Calculated properties

DFT-r2SCAN run on ThSr₂Se₄ (P2₁/c, no. 14) finished: E_form = -2.19 eV/atom
DFT-r2SCAN run on AuMnSi₂ (C2/m, no. 12) finished: E_form = -0.14 eV/atom
r2SCAN+rVV10 run on Mg₂TiCN₄ (R3̄m, no. 166) finished: E_form = -1.06 eV/atom
DFT-r2SCAN run on PtBa₂SiO₆ (P3̄m1, no. 164) finished: E_form = -2.39 eV/atom
r2SCAN+rVV10 run on GaMnMg₂LaP₄ (P2₁/m, no. 11) finished: E_form = -0.75 eV/atom
DFT-r2SCAN run on Au₆AgBa₂ (C2/m, no. 12) finished: E_form = -0.56 eV/atom
r2SCAN+rVV10 run on SbSiSe₄ (R3̄m, no. 166) finished: E_form = -0.23 eV/atom
DFT-r2SCAN run on cubic VBaO₃ finished: E_form = -2.96 eV/atom
DFT-r2SCAN run on WHfO₅ (P1̄, no. 2) finished: E_form = -2.93 eV/atom
DFT-HSE06 run on V₃LaO₆ (P2₁/c, no. 14) finished: E_form = -2.99 eV/atom
r2SCAN+rVV10 run on Hf₃P₂S₃ (C2/m, no. 12), nonmagnetic calculation finished: E_form = -1.44 eV/atom
DFT-r2SCAN run on ScPdZnF₇ (P1, no. 1) finished: E_form = -2.81 eV/atom
DFT-PBEsol run on ZnPdV₂ (P4/mmm, no. 123) finished: E_form = -0.13 eV/atom
DFT-r2SCAN run on TcTa₄Ba₃O₁₅ (P4/mbm, no. 127) finished: E_form = -3.09 eV/atom
DFT-r2SCAN run on PtRh₃Mn₄ (I4/mmm, no. 139) finished: E_form = -0.50 eV/atom
r2SCAN+rVV10 run on Zn3Sb2P4 (Pc) finished: E_form = -0.17 eV/atom